rearranged configuration of F-bearing a-HfO₂ after HF adsorption at 1.7 molecules/nm², 1.20 nm² cell by r2SCAN+rVV10 (remark: a rebuilt layer, which a real surface needn't reach; from a provisional projection; one patch of a glass that a learned potential made) => mean ICOHP of the intact back bonds to F, O before the modification (surface Hf bonded to 1 F of the added atoms) -5.05 eV, mean ICOHP of the intact back bonds to F, O after the modification (surface Hf bonded to 1 F of the added atoms) -5.08 eV
monoclinic Ga₂O₃, Y-on-Ga substitution, octahedral Ga site, neutral, 1e20 defects/cm³ by r2SCAN + T-matrix and Boltzmann transport (remark: this method missed its lab check; the longest shear waves are probably too slow) => mean phonon-defect scattering rate from the mass change alone (1 THz) 0.0063 ns⁻¹
HfZrO₄ (space group P2₁), Si-on-Zr substitution, an ordered alloy by DFT-HSE06 (remark: this charge state isn't settled) => distance from the Si atom to its nearest neighbour, O (charge +2) 1.67 Å, displacement of the Si atom from the lattice site (charge +2) 0.24 Å, distance from the Si atom to its nearest neighbour, O (charge 0) 1.73 Å, displacement of the Si atom from the lattice site (charge 0) 0.26 Å, distance from the Si atom to its nearest neighbour, O (charge -1) 1.68 Å, displacement of the Si atom from the lattice site (charge -1) 0.60 Å
hydroxylated α-Al2O3(0001), with 15.3 bridging OH per nm², reaction O-H* + Zr(NEtMe)4 → O-Zr(NEtMe)3* + HNEtMe (first ligand exchange), 1.37 nm² cell by r2SCAN+rVV10 => zero-point correction to the activation barrier (from the adsorbed state) -0.07 eV, zero-point correction to the transition-state energy (relative to the separated reactants) -0.05 eV, zero-point correction to the adsorption energy before reaction 0.03 eV